freestanding HfO2 membrane with (100) faces and 6 cation layers, derived from the polar oIII polymorph (Pca2_1), polarization axis c, 1×2 in-plane supercell, no surface passivation, 1 Hf replaced by Be plus 1 O vacancy per 51 Å², substitution in the cation layer nearest the surface by r2SCAN+rVV10 (remark: not checked against measurements; the doped film is only metastable) -> mean effective coordination number of Be 3.1, mean bond length of Be 1.626 Å, mean Bader charge of Be 1.74 e, shortest distance from Be to O vacancy 3.11 Å, mean change in the bond vectors far from the dopants 0.01 Å